Calculated properties

Q: What does r2SCAN+rVV10 give for the band of the antisymmetric C-H stretch of CH3 bonded to Al (6 modes per cell) at the reacting site after the step O-SiMe3* + [AlMe2(OiPr)]2 → O-Al2Me3(OiPr)2* + SiMe4 (earlier: SiMe3(NMe2) binds at O-H and loses NMe2 as HNMe2) on Q³ α-cristobalite SiO2(101) surface (4.9 SiOH nm⁻²) (lateral cell size 1.6 nm²) (remark: not checked against measurements; the product may have lower forms)?
A: The per-cell infrared absorption intensity for light polarized normal to the surface is 16 km/mol.